{"compound": "ZrOs2", "space_group": "P6_3/mmc, no. 194", "method": "r2SCAN", "plasma frequency [eV]": 2.99, "Fermi velocity vF (rms) [×10⁵ m/s]": 2.66, "product of electrical resistivity ρ and carrier mean free path λ [×10⁻¹⁶ Ω m²]": 16.2, "smallest intraband plasma frequency [eV]": 2.63, "maximum plasma frequency [eV]": 3.59, "ρλ product along the best axis [×10⁻¹⁶ Ω m²]": 11.7}
{"compound": "LaMn4S8", "space_group": "R-3m", "method": "r2SCAN", "plasma frequency [eV]": 1.89, "Fermi velocity vF (rms) [×10⁵ m/s]": 2.40, "product of electrical resistivity ρ and carrier mean free path λ [×10⁻¹⁶ Ω m²]": 35.3, "smallest intraband plasma frequency [eV]": 1.10, "maximum plasma frequency [eV]": 2.18, "ρλ product along the best axis [×10⁻¹⁶ Ω m²]": 27.2}